Ba3Pd3Cu, (001) film, about 15 Å thick (on the ordered crystal's own axes), with Pt for the outermost Pd by LDA => vacuum work function 2.73 eV
Sr2InSbO6 (C2/m), neutral Sr vacancy, 30-atom cell, from the pure elements by MACE-MPA-0+D3(BJ) (machine-learned potential) => defect formation enthalpy ΔHf 8.91 eV
rhombohedral CdAlSbSe (R3m) by r2SCAN+D4 => formation energy from the elements -0.53 eV/atom
cubic CdO (Pm-3n), point defect V_{Cd}^0, 24-site supercell, μ_Cd at the Cd-rich limit by r2SCAN => defect formation enthalpy ΔHf 5.28 eV
monoclinic CuInGeO4 (Cc), point defect Ga_{Ge}, site fraction 1/4 by r2SCAN+rVV10 => substitutional energy -0.52 eV
FeCo2Pt (P4/mmm) by HSE06 (remark: doubtful: it includes the strain energy of another functional's geometry) => formation energy from the elements -0.33 eV/atom
cubic IrPTe (P213) by PBEsol => lowest ω_opt(Γ) (< 0 if imaginary) 107.5 cm⁻¹
TaNb4VC3 (P1) by HSE06 => electronic DOS in a window of about ±0.4 eV centered on the Fermi energy 0.295 states/eV per atom
Rb2CuAgHfTe4 (C222) by PET-OMat-S (machine-learned potential) => transverse acoustic velocity vT in polycrystalline form 1.339 km/s, θD from elastic constants 136.2 K
hexagonal Co3Ru3Ge2Si (P-62m) by r2SCAN => total magnetic moment per atom 0.75 μB/atom
beta-Co (110), 11.0 Å thin film by LDA => electronic DOS in a window of about ±0.2 eV centered on the Fermi energy 1.219 states/eV per atom, spin polarization ratio near the Fermi energy -69.03 %, maximum site-projected spin moment 1.795 Bohr magnetons
In5NP3As (R3m), (11-20) surface, 6.1 Å film by TM => ionization energy 5.04 eV